When a Sb atom occupying a Se lattice site (next to 3 Cd and 1 Mg) in MgCd₆ZnSe₈ (I-4m2) (1 in 16) is calculated with GGA-PBEsol (remark: doubtful), the net spin magnetisation per cell is 1 μ_B and the maximum site-projected spin moment is 0.289 μ_B. When B substituting for Zn (site 2 of 4) in Zn4S3Se (Pmc21) (1 in 16) is calculated with HSE (remark: doubtful), the net spin magnetisation per cell is 0.500 μ_B and the maximum site-projected spin moment is 0.086 μ_B. When a Cl atom occupying an O lattice site (1-fold site) in BaSrS₂O₈ (P-3m1) (1 in 24) is calculated with DFT-LDA, the net spin magnetisation per cell is 1 μ_B and the maximum site-projected spin moment is 0.247 μ_B. We ran r²SCAN on a Cu atom occupying an Al lattice site in orthorhombic AgAlO₂ (1 in 8) and found that its net spin magnetisation per cell is 2 μ_B and its maximum site-projected spin moment is 0.910 μ_B. When a Ga atom occupying a Si lattice site in akimotoite (MgSiO₃) (R-3) (1 in 8) is calculated with r²SCAN+D3(BJ)-ATM, the net spin magnetisation per cell is 1 μ_B and the maximum site-projected spin moment is 0.099 μ_B. We ran HSE on a Cd atom occupying a Ga lattice site (4-fold site) in Ca₂Ga₂O₅ (Ima2) (12.5% Cd) (remark: doubtful) and found that its net spin magnetisation per cell is 1 μ_B. When a Pt atom occupying a Li lattice site in Li₂MnBr₄ (Cmmm) (1 in 8) is calculated with r²SCAN, the net spin magnetisation per cell is 21 μ_B and the maximum site-projected spin moment is 4.608 μ_B. When a neutral Sr vacancy in Sr₂InSbO₆ (C2/m) (30-atom cell) is calculated with GGA-PBEsol, the net spin magnetisation per cell is 1.959 μ_B and the maximum site-projected spin moment is 0.207 μ_B.